DFT results

We ran DFT-PBEsol on Mg₃Cd₂ZnTe₆ [P-4m2] (+1.5% [001] uniaxial strain, lateral dimensions fixed) and found that its energy relative to the unstrained cell is 1.005 meV/atom and its uniaxial stress, positive in tension is 0.775 GPa.
When dolomite CaMgC₂O₆ is calculated with optB88-vdW, the calculated smallest direct gap is 5.557 eV.
We ran vdW-DF2 on Zr₃HfCN₃ [P4/mmm] and found that its density of states within about 0.2 eV of the Fermi level is 0.330 states/eV per atom.
When MnCoAl2 [P4/mmm] is calculated with DFT-HSE06, the calculated band gap is 0.00 eV.